Computed values

HfTaNb2S8 (C2/m) / r²SCAN+D3(BJ) / theoretical Eg: 0.00 eV